DFT results

monoclinic HfO2 in P2_1/c, #14, complex formed by W at the Hf position and a vacancy on the O sublattice
functional: HSE06
charge-state transition level (+1/0) referenced to the VBM: 3.73 eV
charge-state transition level (+1/0) under the CBM: 1.95 eV
charge-state transition level (0/-1) referenced to the VBM: 4.65 eV
charge-state transition level (0/-1) under the CBM: 1.03 eV
charge-state transition level (-1/-2) referenced to the VBM: 4.85 eV
charge-state transition level (-1/-2) under the CBM: 0.84 eV